DFT results

TASK predicts that H interstitial in the interfacial region of Al2O3 on As-terminated (001) GaAs (2.4 Å into the GaAs from interface 2, the lower As-terminated (001) face of GaAs against Al2O3, bonded to 1 As at charge +1, bonded to 1 Ga at charge -1) (remark: one site in one model; its depth differs with its charge; the same calculation in HSE06 missed its lab check) has a +1/-1 CTL relative to the GaAs VBM of 1.03 eV.